Computed values

We ran PBE on InGaAl2O6 (Cm) (+0.5% biaxial strain in the (001) plane) and found that its longest Ga–neighbour distance in the first coordination sphere is 2.123 angstrom and its strain component in the direction normal to (001) is -0.343 %.
When YGa2N3 (Cm) (pressurized to 7.5 GPa) is calculated with PBEsol, the longest Ga–neighbour distance in the first coordination sphere is 2.047 angstrom and the ΔV/V0 is -4.955 %.
We ran rVV10 on Ga2AlB2N5 (Imm2) (ε_biax = -3.6% in the (001) plane) and found that its longest Ga–neighbour distance in the first coordination sphere is 1.927 angstrom and its strain component in the direction normal to (001) is 2.531 %.
When ScMoGa2 (Pmm2) (+2% biaxial strain in the (001) plane) is calculated with PBEsol, the longest Ga–neighbour distance in the first coordination sphere is 3.127 angstrom and the strain component in the direction normal to (001) is -1.728 %.
We ran r2SCAN on In3GaSe4 (Cmmm) and found that its longest Ga–neighbour distance in the first coordination sphere is 2.963 angstrom.
We ran r2SCAN on In2Ga3As5 (Imm2) and found that its longest Ga–neighbour distance in the first coordination sphere is 2.486 angstrom.
We ran PBEsol on Ga2AlN3 (Cm) (ε_biax = +1.5% in the (100) plane) and found that its longest Ga–neighbour distance in the first coordination sphere is 1.976 angstrom and its strain component in the direction normal to (100) is -1.110 %.
When Ga2Al2AsP3 (Fmm2) (ε_[010] = +1%, uniaxial) is calculated with PBE, the longest Ga–neighbour distance in the first coordination sphere is 2.468 angstrom and the average Poisson strain is -0.232 %.
When GaAl2Sb2As (Imm2) is calculated with r2SCAN, the longest Ga–neighbour distance in the first coordination sphere is 2.651 angstrom.
When Zn2CdGa2GeO8 (Cm) (ε_[010] = -1.5%, uniaxial) is calculated with PBE, the longest Ga–neighbour distance in the first coordination sphere is 2.088 angstrom and the average Poisson strain is 0.476 %.
When GaAlSb2 (Cm) (ε_[001] = +1.6%, uniaxial) is calculated with LDA, the longest Ga–neighbour distance in the first coordination sphere is 2.645 angstrom and the average Poisson strain is -0.464 %.
We ran PBEsol on Ga4Al2SbPAs4 (C2) (ε_biax = -1% in the (001) plane) and found that its longest Ga–neighbour distance in the first coordination sphere is 2.577 angstrom and its strain component in the direction normal to (001) is 0.932 %.
We ran PBE+D3(BJ) on In2GaTe2S2 (Pm) (ε_[100] = +1%, uniaxial) and found that its longest Ga–neighbour distance in the first coordination sphere is 3.118 angstrom and its average Poisson strain is -0.272 %.
We ran PBEsol on InGa2P3 (Imm2) and found that its longest Ga–neighbour distance in the first coordination sphere is 2.375 angstrom.
We ran PBEsol on GaAlN2 (Pm) (ε_biax = -1.2% in the (010) plane) and found that its longest Ga–neighbour distance in the first coordination sphere is 1.945 angstrom and its strain component in the direction normal to (010) is 0.819 %.
When Tl2Ga2SbBi3 (Pm) (-3.6% biaxial strain in the (001) plane) is calculated with PBEsol, the longest Ga–neighbour distance in the first coordination sphere is 3.131 angstrom.
When Ga2AlPAs2 (Cm) (ε_biax = +2% in the (001) plane) is calculated with PBEsol, the longest Ga–neighbour distance in the first coordination sphere is 2.485 angstrom and the strain component in the direction normal to (001) is -1.503 %.
When InGaNAs (Pm) (ε_[010] = -1%, uniaxial) is calculated with PBEsol, the longest Ga–neighbour distance in the first coordination sphere is 2.118 angstrom and the average Poisson strain is 0.267 %.
We ran PBE on Ga5AlN6 (Cm) (at 2.5 GPa) and found that its longest Ga–neighbour distance in the first coordination sphere is 1.980 angstrom and its ΔV/V0 is -1.377 %.
When GaSn11 (Cm) (ε_biax = -0.8% in the (001) plane) is calculated with PBEsol, the longest Ga–neighbour distance in the first coordination sphere is 3.382 angstrom and the strain component in the direction normal to (001) is 0.732 %.
When alpha-Ga4GeO8 (ε_biax = -2% in the (010) plane) is calculated with PBEsol, the longest Ga–neighbour distance in the first coordination sphere is 2.043 angstrom and the strain component in the direction normal to (010) is 1.321 %.
We ran PBEsol on ScGaSi2O7 (C2) (pressurized to 10 GPa) and found that its longest Ga–neighbour distance in the first coordination sphere is 2.021 angstrom and its ΔV/V0 is -5.419 %.
We ran PBEsol on InGaO3 (Cm) (+1.5% uniaxial strain along [010]) and found that its longest Ga–neighbour distance in the first coordination sphere is 2.102 angstrom and its average Poisson strain is -0.399 %.
We ran PBE on Ni2ZnGa (Pmm2) (ε_[001] = -0.75%, uniaxial) and found that its longest Ga–neighbour distance in the first coordination sphere is 3.037 angstrom and its average Poisson strain is 0.404 %.
We ran PBEsol on In4Ga2P3Sb3 (Cm) (ε_biax = +0.8% in the (001) plane) and found that its longest Ga–neighbour distance in the first coordination sphere is 2.677 angstrom and its strain component in the direction normal to (001) is -0.692 %.
We ran r2SCAN on In3GaTe2Se2 (F222) (pressurized to 4.5 GPa) and found that its longest Ga–neighbour distance in the first coordination sphere is 3.430 angstrom and its ΔV/V0 is -12.79 %.
When ScGa3Al2N6 (Cm) (ε_[100] = +0.75%, uniaxial) is calculated with PBE, the longest Ga–neighbour distance in the first coordination sphere is 2.020 angstrom and the average Poisson strain is -0.197 %.
We ran PBEsol on Ga3Al5N3As5 (Cm) (ε_biax = +1% in the (100) plane) and found that its longest Ga–neighbour distance in the first coordination sphere is 2.645 angstrom and its strain component in the direction normal to (100) is -0.783 %.
We ran PBEsol on GaSb3SeTe5 (Imm2) (ε_[010] = -1%, uniaxial) and found that its longest Ga–neighbour distance in the first coordination sphere is 3.033 angstrom and its average Poisson strain is 0.168 %.
We ran PBE on InGaN2 (Pmn21) (ε_biax = +2% in the (001) plane) and found that its longest Ga–neighbour distance in the first coordination sphere is 2.051 angstrom and its strain component in the direction normal to (001) is -1.255 %.
We ran PBEsol on InGaAl2N4 (Cm) (ε_[010] = -2.4%, uniaxial) and found that its longest Ga–neighbour distance in the first coordination sphere is 1.984 angstrom and its average Poisson strain is 0.612 %.
We ran PBEsol on Ga4Al4N7P (Cm) (ε_biax = +2.4% in the (010) plane) and found that its longest Ga–neighbour distance in the first coordination sphere is 2.212 angstrom and its strain component in the direction normal to (010) is -1.400 %.